DFT results

When WPtBaO6 (space group No. 149) is calculated with r2SCAN meta-GGA, the m_h* (ab plane) is 1.3 m_e and the hole mass parallel to the c-axis is 3.2 m_e.

We ran r²SCAN+rVV10 on NpCr2Tl3Se6 (space group No. 12) and found that its saturation magnetization is 0.39 T and its spin polarization ratio at the Fermi level is 100 %.

We ran r²SCAN+rVV10 on IrLa3S2 (space group No. 139) and found that its S 3p PDOS per atom integrated over occupied states is 4.6 and its E_F-referenced center of mass of the occupied S 3p partial DOS is -4.49 eV.

When Ba2Cu3O4Cl2 (space group I4/mmm) is calculated with r2SCAN meta-GGA, the B/G ratio is 2.15, the longitudinal wave velocity is 4.44 km/s, the transverse speed of sound is 2.38 km/s, the average speed of sound is 2.66 km/s, the Debye temperature θ_D is 295 K and the κ_min is 0.71 W m⁻¹ K⁻¹.

When CuLaTeSe (space group No. 14) is calculated with r²SCAN+rVV10, the splitting of the top two valence bands is 0.00 eV.

When PtZrSr (space group No. 129) is calculated with r2SCAN meta-GGA, the principal EFG component V_zz at the Sr site is -3.10 ×10²¹ V/m², the EFG asymmetry (Sr) is 0.00, the magnitude of C_Q(Sr) is 22.8 MHz, the highest-frequency Sr NQR line is 3.81 MHz, the principal EFG component V_zz at the Zr site is 6.68 ×10²¹ V/m² and the EFG asymmetry (Zr) is 0.00.

We ran HSE06 hybrid DFT on NpAcK2Te4 (space group No. 10) and found that its theoretical smallest direct gap is 1.97 eV.

When CuYLaSi3 (space group No. 69) is calculated with r2SCAN meta-GGA, the unscreened intraband plasma energy is 2.91 eV, the lowest principal unscreened plasma frequency is 2.67 eV, the energy of the lowest plasmon mode is 14.68 eV, the plasmonic figure of merit −ε′/ε″ at 633 nm is 0.05, the solar-weighted absorptance of an optically thick sample is 49 % and the daylight transmittance of a 10 nm film is 29 %.

When Ag3GeO4 (space group P-43n) is calculated with r2SCAN meta-GGA, the Ag 4d partial density of states at the Fermi level per eV per Ag atom is 0.44, the Ge 4s partial density of states at the Fermi level per eV per Ge atom is 0.001, the Ge 4p partial density of states at the Fermi level per eV per Ge atom is 0.021 and the O 2p partial density of states at the Fermi level per eV per O atom is 0.33.

We ran r2SCAN meta-GGA on CuRhZr2 (space group No. 38) and found that its maximum ρλ over the transport axes is 17.7 ×10⁻¹⁶ Ω m².

We ran r2SCAN meta-GGA on PtNi3Fe (space group No. 2) and found that its second-order elastic constant C45 is -23.8 GPa, its second-order elastic constant C46 is -14.2 GPa and its second-order elastic constant C56 is 6.1 GPa.

When A15 CoV3 is calculated with r2SCAN meta-GGA, the mean Bader effective charge Q_B of V is 0.54 e and the mean Bader effective charge Q_B of Co is -1.62 e.